* SrLaAsSe (R3m), As vacancy, in the growth that favours it most: r2SCAN+rVV10 with HSE06 band edges (remark: further charges may be stable) defect formation energy at mid-gap -0.36 eV
* BaSi4O9 (P-6c2), H in an interstitial position, at the chemical potential limit most favorable to the defect: r2SCAN with HSE06 band edges defect formation energy at mid-gap 1.53 eV
* HgZnS2 (Pmn21), S vacancy, site 2a at 0 0.11 0.61, in the growth that favours it most: r2SCAN with HSE06 band edges defect formation energy at mid-gap 0.74 eV
* ordered Sc0.125Ga0.875N (Cm), Sc-on-Ga antisite defect, 2a site at x = 0.09, y = 0, z = 0.67, growth conditions giving the lowest defect formation energy: r2SCAN with HSE06 band edges defect formation energy at mid-gap 0.95 eV
* AlSr3P3 (Cmce), Al vacancy, at the chemical potential limit most favorable to the defect: r2SCAN+rVV10 with HSE06 band edges (remark: further charges may be stable) defect formation energy at mid-gap 1.93 eV
* Sc3YO6 (P2_1/m), Y-on-Sc antisite defect, site 2e, (x, y, z) = (0.68, 0.25, 0.01), μ limit with the lowest defect E_form: r2SCAN with HSE06 band edges defect formation energy at mid-gap 0.15 eV
* Bi2Sr2O7 (Imma), Cr-for-Bi substitution, Wyckoff position 4b (0, 0, 0.5), chemical potentials fixed by the host's decomposition products: r2SCAN with HSE06 band edges (remark: further charges may be stable) defect formation energy at mid-gap 1.74 eV
* ordered Ba1.5Sr1.5SbN (P6_3/mmc), N vacancy, at the chemical potential limit most favorable to the defect: r2SCAN+rVV10 with HSE06 band edges (remark: further charges may be stable) defect formation energy at mid-gap -0.11 eV
* MgCsH3 (R-3m), Ba-for-Cs substitution, 6c site at fractional coordinates (0, 0, 0.21), chemical potentials from the compound's predicted decomposition products: r2SCAN with HSE06 band edges (remark: further charges may be stable) defect formation energy at mid-gap -0.42 eV
* AgCaSbTe3 (P2_1/m), Co-for-Sb substitution, at the chemical potential limit most favorable to the defect: r2SCAN+rVV10 with HSE06 band edges (remark: further charges may be stable) defect formation energy at mid-gap 0.88 eV
* vysotskite (PdS) (P42/m), interstitial S, in the growth that favours it most: r2SCAN with HSE06 band edges defect formation energy at mid-gap 1.30 eV
* Nb2O14S3 (Pna2_1), Cu in an interstitial position, at the chemical potential limit most favorable to the defect: r2SCAN with HSE06 band edges (remark: further charges may be stable) defect formation energy at mid-gap -0.08 eV
* CuLa3O2S3 (Pnma), N-for-O substitution, Wyckoff 4c, x = 0.23, y = 0.25, z = 0.99, in the chemical potential limit that most favors the defect: r2SCAN with HSE06 band edges (remark: further charges may be stable) defect formation energy at mid-gap 2.10 eV
* WZn2O4 (C2/c), Re-for-W substitution, at the chemical potential limit most favorable to the defect: r2SCAN with HSE06 band edges defect formation energy at mid-gap 2.91 eV
* La2Si2O7 (P1), H in an interstitial position, at the chemical potential limit most favorable to the defect: r2SCAN with HSE06 band edges defect formation energy at mid-gap 1.00 eV
* coesite (SiO2) (C2/c), Si interstitial, at the chemical potential limit most favorable to the defect: r2SCAN with HSE06 band edges defect formation energy at mid-gap 5.90 eV